Calculated properties

| Compound | Case | Method | Remark | Result |
|---|---|---|---|---|
| SiMe3(OMe) adsorbed on Ru(0001), with a quarter layer of O in hcp hollows (2×2) | coverage 0.99 per nm², intact | vdW-DF2 | not checked against measurements | electronic adsorption energy ΔE_ads, exothermic negative -0.59 eV |
| RuI3 adsorbed on Ru/Si-terminated CsCl-type RuSi(110) | - | r²SCAN+rVV10//rev-vdW-DF2 | the same calculation in rev-vdW-DF2 missed its lab check | adsorbate binding energy (negative = attractive) -5.46 eV; formation energy with Ru(s), HI(g) and H2(g) as reference states -4.16 eV |
| MoO2Cl2 adsorbed on Mo(110) precovered with 3.6 CH3 per nm² | 1.12 nm² cell | RPBE//rev-vdW-DF2 | the same calculation in rev-vdW-DF2 missed its lab check on clean surfaces | adsorbate binding energy (negative = attractive) -2.45 eV |
| Cl adatom on Ir(111) precovered with 6.8 Cl atoms per nm² | simulation cell of 1.03 nm² in the surface plane | optB88-vdW//rev-vdW-DF2 | the same calculation in rev-vdW-DF2 missed its lab check on clean surfaces | adsorbate binding energy (negative = attractive) -2.94 eV; ΔΔE_ads vs. clean surface (positive = weaker binding) 0.18 eV |
| AlHF2* on Al/Ni-terminated NiAl(110) | - | optB88-vdW//rev-vdW-DF2 | the same calculation in rev-vdW-DF2 missed its lab check | adsorbate binding energy (negative = attractive) -1.85 eV; formation energy with Al(s), HF(g) and H2(g) as reference states -4.34 eV |
| CH4 adsorption on clean P4_2/mnm SnO2(110) | non-dissociative adsorption, θ = 0.78 nm⁻² | RPBE-D3//r²SCAN+rVV10 | depends on the slab's thickness | electronic adsorption energy ΔE_ads, exothermic negative -0.25 eV |
| Si(nPr)(OMe)3 adsorbed on amorphous SiO2 with 4.1 F per nm² | non-dissociative adsorption, θ = 0.69 nm⁻² | ωB97M-V//r²SCAN+rVV10 | not checked against measurements; one small patch, and a learned potential made the glass; the surface is metastable, as it has a lower form | electronic adsorption energy ΔE_ads, exothermic negative -0.92 eV |
| H2S adsorbed on the clean α-Al2O3(1-102) surface | non-dissociative adsorption, θ = 0.82 nm⁻² | RPBE-D3//r²SCAN+rVV10 | not checked against measurements; at best metastable, as a reacted form is lower in r2SCAN+rVV10 | electronic adsorption energy ΔE_ads, exothermic negative -0.75 eV |